Simulation summary

r2SCAN+rVV10 run on hydroxylated (101) surface of α-cristobalite SiO₂, 4.9 OH nm⁻², all single silanols, reaction O-TaCl4* + AlMe3 → O-TaMeCl3* + AlMe2Cl (ligand swap with a co-reactant; following O-H* + TaCl5 → O-TaCl4* + HCl; the grafted Ta is bonded to one O and one OH of the surface), 1.63 nm² surface cell (remark: not checked against measurements) finished: activation barrier (from the adsorbed state) = 0.26 eV, transition-state energy (relative to the separated reactants) = -0.76 eV, reverse barrier (from the adsorbed products) = 0.77 eV, overall barrier (largest rise from any state to a later one, desorption included) = 1.41 eV
RPBE//r2SCAN+rVV10 run on otherwise H-saturated Si(001)(2×1) containing rebonded SB steps, reaction SiH4(g) → SiH3* + H* (dissociative adsorption) at two neighbouring rebonded atoms at a step's foot (bare Si and bare Si), 4.73 nm² surface cell (remark: r2SCAN+rVV10 missed its lab check on barriers) finished: activation barrier (from the adsorbed state) = -0.02 eV, transition-state energy (relative to the separated reactants) = 0.09 eV, reverse barrier = 2.20 eV, overall barrier (largest rise from any state to a later one) = 0.11 eV